LAK on r2SCAN geometries predicts that an In atom (bonded to 6 O; 3.69 Å from the defect) at an O vacancy holding one H (charge +1; as H on metal; the missing O was bonded to 2 In, 1 Ga and 1 Zn; nearest metals Zn at 1.8 Å, In at 2.0 Å, In at 2.1 Å, Ga at 2.8 Å and Ga at 3.5 Å) in a-InGaZnO (In:Ga:Zn = 3:1:2) (remark: such values missed their lab check, which had only other elements; a learned potential made the glass) has a C_Q (e²qQ/h) of ¹¹⁵In of 96 MHz.
ωB97M-V//ωB97X-D3(BJ) predicts that the gas-phase dissociation SnMe(CF3)⁺ → SnMe + CF3⁺ (remark: not checked against measurements) has a ΔE_diss(0 K) of 2.88 eV.
r2SCAN molecular dynamics predicts that one impact of a neutral 50 eV Ar atom on Si(100)-2×1 fully covered by Cl-Si-Si-Cl dimers (incident at 55° from the normal, on a line that passes 1.76 Å from Cl 1.9 Å above the top and 0.50 Å from Cl 1.9 Å above the top, slab at 0 K, depths below the host's highest atom, negative above it) (remark: one trajectory, not a mean) has a kinetic energy (KE) of the bombarding particle after 26.6 fs of 44.86 eV, a kinetic energy (KE) of the bombarding particle after 31.1 fs of 39.52 eV, a kinetic energy (KE) of the bombarding particle after 37.6 fs of 15.08 eV, a kinetic energy (KE) of the bombarding particle after 66.6 fs of 7.60 eV, a kinetic energy (KE) of the bombarding particle after 99.3 fs of 7.58 eV and a kinetic energy (KE) of the bombarding particle after 121.6 fs of 7.58 eV.
DD-r2SCAN gives an interstitial gold atom in α-aluminum oxide (net spin moment: 0 μB for charge +1, 1 μB for charge 0, metastable defect configuration for charge 0) (remark: one charge is never the lowest (negative U); it has rearranged away from the named sites) an offset ΔQ of the potential energy curve minima for charge states +1 and 0 of 4.60 amu^½ Å and a peak atomic displacement for the +1/0 charge-state pair of 0.44 Å.
r2SCAN on rescaled RPBE geometries gives C trapped at a vacancy in cubic cobalt (Co) (No. 225) (FM order, CN(C–Co) = 5) (remark: not checked against measurements; this functional tends to overestimate metals' moments) a ZPE-uncorrected E_bind(C_i–vacancy) with attraction taken as positive of 0.35 eV and a C–vacancy binding energy (relative to interstitial C, positive for attraction, including RPBE zero-point energy) of 0.36 eV.
optB88-vdW//rev-vdW-DF2 gives NH2(ads) → NH(ads) + H(ads) on Al-terminated Al3Ta(110) (remark: not checked against measurements) a reaction energy at infinite separation of the adsorbed species of 0.28 eV.
r2SCAN+rVV10 predicts that a free-standing rock-salt (Fm-3m) MgO(110) slab with 12 cation layers (uncovered surfaces) (remark: not checked against measurements; the k-mesh can miss a band edge) has an average bulk-based EA of the two surfaces of 0.09 eV.
PBEsol + Landauer transport gives the fcc Rh Σ11 (113)[1-10] symmetric tilt GB with Ti at the boundary (taking the place of rhodium atoms, 8.35 solute atoms per square nanometre) (remark: the same calculation in r2SCAN missed its lab check on pure metals' clean boundaries; may not be converged) a change in specific resistance relative to the clean grain boundary of 0.452 fΩ m², a specific resistance of 0.653 fΩ m², a R̄ of 60.5 % and a Landauer G/A of 0.9262 ×10¹⁵ S/m².